Computed values

the reaction Ir(acac)3* + H* → Ir(acac)2* + Hacac* on Ir(111), Hacac: acetylacetone (enol), acac: acetylacetonate by harmonic transition-state theory on RPBE//rev-vdW-DF2 (remark: the barrier may be far too high, as the path may not begin at the reactant's lowest pose; only an estimate, as no saddle converged) → log10(kf/s⁻¹) at 200 °C, per site at unit coverages -7.6, log10(kf/s⁻¹) at 300 °C, per site at unit coverages -3.8, log10(kf/s⁻¹) at 400 °C, per site at unit coverages -1.2, log10 of the backward rate constant in site⁻¹ s⁻¹ at 300 °C and unit coverages -5.8
amorphous 3:1:2 indium-gallium-zinc oxide, In atom (with a share of the trapped electrons; neighbours O at 2.24, 2.24, 2.26, 2.26 and 2.30 Å; nearest metal In at 3.07 Å; 1.87 Å from the defect) at an O vacancy (charge 0; the missing O was bonded to 3 In; nearest metals In at 1.3 Å, In at 1.9 Å, In at 2.6 Å, In at 3.6 Å and Zn at 3.8 Å) by HSE06 on r²SCAN geometries (remark: such values missed their lab check, which had only other elements; a learned potential made the glass) → ¹¹⁵In C_Q -125 MHz, quadrupolar asymmetry 0.23
reactant complex of the gas-phase reaction Hf(CH3O)3Cp + C6H5OH → Hf(OC6H5)(CH3O)3 + CpH, singlet; second reactant: a molecular model of a phenolic hydroxyl; surface modeled: an oxidised carbon mask, or a resist by ωB97M-V//ωB97X-D3(BJ) (remark: not checked against measurements) → H − H(separated reactants) at 298 K -41.5 kJ mol⁻¹
Ni_3/NiAl(110) (clean surface), minimum-energy piled-up or vertical arrangement by r²SCAN+rVV10 → smallest Ni-Ni separation within the cluster 2.28 angstrom, shortest distance to a surface Ni atom 2.32 angstrom, net atomic charge summed over the cluster, Bader method -1.34 e, net spin magnetization of the cluster by Hirshfeld partitioning 2.6 Bohr magnetons, cluster adhesion energy referenced to the unrelaxed gas-phase cluster in its supported shape (positive means bound) 5.28 eV
vacancy-compensated Be-doped Pca2₁ ZrO2, Be on 3.12% of cation sites and vacancies on 1.56% of O sites, (001) epitaxial film, 0% biaxial strain, alloy modeled by one Zr31BeO63 SQS by r²SCAN+rVV10 → V/N_cation 33.94 Å³, mean anion polar displacement (fluorite reference) 0.262 angstrom, σin-plane, mean (+ tensile, − compressive) 0.0 GPa
β-Si3N4 (P6_3/m, #176), Fe_i defect, 1 × 10^20 defects per cm^3, each with charge +1 and 3 unpaired electrons, no scattering by free carriers, mean over crystal directions by HSE06 (partly with r²SCAN force constants) + T-matrix and Boltzmann transport (remark: the same calculation in r2SCAN missed its lab check on dopants that give free carriers; the defect's scattering is probably a little low; leaves out scattering by the defect's spin or reorientation; this method makes the pure crystal's conductivity far too high) → increase in inverse thermal conductivity at 300 K 2.0 m K/kW
1st TS of Ta-O scission in Ta2O5 wet etching (etchant HBr, water solvent, cluster model TaO(OH)2-OTaO(OH)2), 3 further explicit waters, etchant at 1 mol/L, its parts already together, a path on which the metal first binds the new group; at this point: Ta-Br forms by B3LYP-D4/C-PCM → Ta-O bond distance (bond to the leaving group) 2.077 angstrom, unsigned wavenumber of the imaginary mode 45 cm^-1, length of the forming Ta–Br bond 3.710 angstrom, attack angle relative to the bond to the leaving group 59 °
Mo(110)-(2×1) with 0.5 ML of O in threefold hollow sites, surface Mo atom (bonded to O and 10 Mo, and to Cl of the adsorbate; 1.1 Å below the adsorbate-free surface's top heavy atom; one of 2 alike) beside reacted SiCl4 (split into Cl3Si (on O) and Cl (on Mo)), adsorbed at an areal density of 0.89/nm² by r²SCAN+rVV10 (remark: other products may be lower) → interatomic distance between bonded Mo and O atoms 2.07 angstrom, Mo-Mo bond length (min) 2.61 angstrom, length of the longest molybdenum–molybdenum bond 3.23 angstrom, Mo–Cl(ads) bond length 2.63 angstrom